{"formula": "zinc-blende gallium arsenide", "sg": "F-43m, cubic", "case": "K_Ga, relaxed off-site K configuration, -2 charge state", "xc": "GGA-PBEsol", "remark": "from a small supercell, whose images affect the defect strongly; rough, as an atom is too loosely held to be harmonic", "K self-force constant along the softest principal axis [eV/Å²]": 2.5, "K self-force constant in the principal direction of intermediate stiffness [eV/Å²]": 2.5, "on-site IFC of K (stiffest axis) [eV/Å²]": 7.9}